{"formula": "InGa3Al2N6", "sg": "Cm", "case": "neutral Al_Ga (site 1 of 3), 24-atom supercell, referenced to the pure elements", "xc": "LDA", "remark": "doubtful: it includes the strain energy of another functional's geometry", "defect formation energy [eV]": -1.70}